DFT results

formula, space group, case, theory, remark, formation energy [eV]
GaSe, -, "point defect Se_Ga[0] in a sheet, 36-atom supercell, Ga-rich conditions", PET-OMat-S (machine-learned potential), -, 3.92
NiAu4Cu2, #139, "point defect Au_Ni[0], relative to the pure elements, supercell of 28 atoms", vdW-DF-cx, doubtful: it includes the strain energy of another functional's geometry, 0.27
ScTiNi4Ga2, #187, "point defect V_Sc[0], relative to the pure elements, supercell of 32 atoms", MACE-MPA-0 (machine-learned potential), -, 3.74
Fe3Ni4Ga, #139, "point defect Ni_Ga[0], relative to the pure elements, supercell of 32 atoms", r2SCAN, -, 0.39
Pt7Ag, #225, "point defect V_Pt[0] (next to 2 Ag and 10 Pt), 32-atom supercell, Ag-rich conditions", r2SCAN, -, 1.09
LaNiO6At, #149, "point defect Ar_i[0], relative to the pure elements, supercell of 27 atoms", HSE06, doubtful: it includes the strain energy of another functional's geometry, 3.62
Ir3Ni, #187, "point defect V_Ir[0] (next to 12 Ir), 36-atom supercell, Ir-rich conditions", HSE06, doubtful: it includes the strain energy of another functional's geometry, 1.11
Ni7Sn8, P2/m, "neutral Ni-on-Sn antisite (next to 7 Ni), 30-atom cell, Ni-rich", HSE06, doubtful: it includes the strain energy of another functional's geometry, 1.48